Simulation summary

According to DFT-r2SCAN, a Bi_Sn center (5-fold site) in ZrSnS2Se2 (Cm, monoclinic) (sublattice concentration 1/4) has a substitution energy of 0.8 eV.
At the PET-MAD-S 1.6 (machine-learned potential) level, a Cd_Al center in ordered ZrIn0.5Al0.5 (P4/mmm, tetragonal) (sublattice concentration 1/8) shows a substitution energy of 0.9 eV.
At the DFT (LDA) level, a P_As center (next to 3 Hf and 3 Y) in Y5Hf3As8 (R-3m, rhombohedral) (sublattice concentration 1/16) (remark: doubtful: it includes the strain energy of another functional's geometry) shows a substitution energy of -0.3 eV.
At the DFT-r2SCAN level, a S_N center in Ba2NH (P-3m1, trigonal) (sublattice concentration 1/9) shows a substitution energy of -1.6 eV.
According to PET-OMat-S+D3(BJ) (machine-learned potential), a Zr_Zn center in rock salt ZnO (Fm-3m, cubic) (sublattice concentration 1/27) has a substitution energy of -2.5 eV.
At the WC level, an Ag_Zn center in Ru2ZnAl3 (P4/mmm, tetragonal) (sublattice concentration 1/4) (remark: doubtful: it includes the strain energy of another functional's geometry) shows a substitution energy of 0.2 eV.
According to DFT-PBEsol, a Sb_Te center in Ag2HgGeS2Te2 (Fmm2, orthorhombic) (sublattice concentration 1/8) has a substitution energy of 0.5 eV.
At the DFT-r2SCAN level, a N_O center (site 6 of 7) in PbZr3O7 (P21/m, monoclinic) (sublattice concentration 1/28) shows a substitution energy of 5.6 eV.
According to DFT-PBEsol, vanadium incorporated on the Nb sublattice in NbPO5 (P4/nmm, tetragonal) (sublattice concentration 1/4) has a substitution energy of 2.0 eV.
According to WC, an I_Te center in AgCuGa2Se2Te2 (C2, monoclinic) (sublattice concentration 1/10) (remark: doubtful: it includes the strain energy of another functional's geometry) has a substitution energy of 0.1 eV.
According to TM, Cd substituting for Pd in TiPt9Pd2 (P4/mmm) (1 in 4) (remark: doubtful: it includes the strain energy of another functional's geometry) has a substitution energy of -0.6 eV.
At the vdW-DF-cx level, an Al_Ge center (site 2 of 2) in ordered Sn0.5Ge0.5Te (Pm, monoclinic) (sublattice concentration 1/8) (remark: doubtful: it includes the strain energy of another functional's geometry) shows a substitution energy of -0.1 eV.
At the SevenNet-0 (machine-learned potential) level, Ga substituting for Al in LaPtNiAl (R3m) (1 in 8) shows a substitution energy of 0.1 eV.
According to DFT-PBEsol, a Fe_Rh center in Hf3Rh2In3 (P-62m, hexagonal) (sublattice concentration 1/6) (remark: doubtful) has a substitution energy of 1.1 eV.
At the DFT-r2SCAN level, a Br_Te center (site 2 of 4) in HgZn5Te6 (R3, rhombohedral) (sublattice concentration 1/12) (remark: doubtful: this method may have relaxed the cell to another structure than the given one) shows a substitution energy of 1.0 eV.
According to PET-OMAD-S (machine-learned potential), a Ca_Ba center in BaLaTi2O5 (P4/mmm, tetragonal) (sublattice concentration 1/4) has a substitution energy of 0.3 eV.